First-principles data

Ir2HgGa intermetallic (space group Fm-3m, no. 225)
functional: vdW-DF-cx
volume: 16 Å³ per atom

TiMoNiRu5 intermetallic (space group Pmm2, no. 25)
functional: PET-OMat-S (machine-learned potential)
bulk modulus: 243 GPa

HgPb2SeTe2 (space group Imm2, no. 44)
functional: TASK
density of states within about 0.2 eV of the Fermi level: 0.239 states/eV per atom

Rb3VTe4 (space group I-43m)
functional: HSE03
calculated band gap: 1.3 eV

hafnium tantalum ruthenium oxide (HfTaRu2O8) (space group C2/m, no. 12)
functional: MACE-MPA-0 (machine-learned potential)
lowest optical phonon at the zone centre (negative if imaginary): 47.16 cm⁻¹

NiAs-type MgTe, +1% axial strain along [1-100] at fixed cross-section
functional: GLLB-SC
calculated band gap: 2.3 eV
experimental value: unstrained MgTe (phase not stated): band gap = 3.49 eV

ScZnAlSn intermetallic (space group Pmmm, no. 47)
functional: HSE06 hybrid DFT
bulk modulus: 76 GPa

chromium zirconium tantalum carbide (CrZrTaC3) (space group Imm2, no. 44)
functional: SevenNet-0 (machine-learned potential)
bulk modulus: 247 GPa

potassium osmium sulfide (K3OsS4) (space group I4/mmm, no. 139), lattice fixed to that of Rb3OsS4
functional: r2SCAN meta-GGA
calculated band gap: 0.0 eV

Ge3Sn4C3 (space group R3m, no. 160)
functional: BLYP
remark: doubtful: it includes the strain energy of another functional's geometry
energy of formation: 0.7 eV per atom

anti-Ruddlesden–Popper Bi2Ca4O, +1.5% axial strain along [100] at fixed cross-section
functional: HSE12
calculated band gap: 1.7 eV

Rb2CoF6 (space group Fm-3m), -2.4% uniaxial strain along [001]
functional: r2SCAN meta-GGA
calculated band gap: 0.9 eV